First-principles data

crystal  space group  functional  result
Lu<sub>2</sub>Ba<sub>2</sub>O<sub>5</sub>  Pbam  HSE  theoretical E<sub>g</sub>^dir 4.55 eV; theoretical energy gap including spin-orbit interaction 4.37 eV
HfZn<sub>2</sub>O<sub>4</sub>  P4<sub>1</sub>22  HSE  theoretical E<sub>g</sub>^dir 4.59 eV; theoretical energy gap including spin-orbit interaction 4.59 eV; density 7.50 g cm⁻³; E<sub>hull</sub> (compound itself excluded from the hull) 74 meV/atom
kesterite-type ZnAg<sub>2</sub>GeSe<sub>4</sub>  -  HSE06+D3  theoretical E<sub>g</sub>^dir 1.38 eV; theoretical energy gap including spin-orbit interaction 1.32 eV; density 5.81 g cm⁻³; E<sub>hull</sub> (compound itself excluded from the hull) 1 meV/atom
VTi<sub>2</sub>O<sub>6</sub>  P4<sub>2</sub>/mnm  HSE  theoretical E<sub>g</sub>^dir 2.80 eV; density 4.44 g cm⁻³; E<sub>hull</sub> (compound itself excluded from the hull) 46 meV/atom
ordered Ba<sub>0.5</sub>Sr<sub>0.5</sub>ZrO<sub>3</sub>  Imm2  HSE  theoretical E<sub>g</sub>^dir 5.10 eV
Ta<sub>3</sub>LaSr<sub>2</sub>O<sub>11</sub>  Immm  HSE  theoretical E<sub>g</sub>^dir 4.67 eV; theoretical energy gap including spin-orbit interaction 4.51 eV
KCuO<sub>2</sub> (potassium cuprate(III))  Cmcm  r²SCAN  theoretical E<sub>g</sub>^dir 1.68 eV
Ga<sub>2</sub>GeS  I-42d  HSE  theoretical E<sub>g</sub>^dir 1.65 eV; theoretical energy gap including spin-orbit interaction 1.62 eV